the Si vacancy on Si/W-terminated C11b WSi2(103), ideal cut
functional: r2SCAN + transition-state theory with r2SCAN vibrations
remark: this method missed its lab check on pure metals' adatoms; this ideal face wouldn't be stable in equilibrium
log10 of the single-defect diffusivity in the [010] direction in cm² s⁻¹ at 300 °C: -9.3